| crystal | symmetry | system | functional | result |
|---|---|---|---|---|
| In3Te2 | R-3m | - | r2SCAN | V/N 31.1 A^3/atom |
| Au₂S₃ | Fdd2 | (110) surface | r²SCAN+rVV10 | γ_surf 0.33 J m-2 |
| CaHfB₂O₆ | R3̄ | - | r2SCAN | κ_lat along the a axis at room temperature from the phonon Boltzmann equation in r2SCAN 7.74 W/(m·K); phonon thermal conductivity along b at room temperature from r²SCAN Boltzmann transport calculations 7.74 W/(m·K); lattice thermal conductivity κ_L in the c direction at room temperature from the phonon BTE with the r2SCAN functional 4.67 W/(m·K); thermal-conductivity-weighted median phonon mean free path at room temperature from r2SCAN BTE calculations 40.5 nm; r2SCAN-BTE orientationally averaged lattice thermal conductivity at room temperature in the isotopically pure limit 6.83 W/(m·K); r2SCAN BTE 4ph share of heat-carrying phonon scattering at room temperature 4.4 % |
| wurtzite LaN | P63mc | - | r²SCAN+rVV10 | lattice contribution to the thermal conductivity at room temperature, maximized over direction (Boltzmann equation, r2SCAN functional) 33.22 W/(m·K) |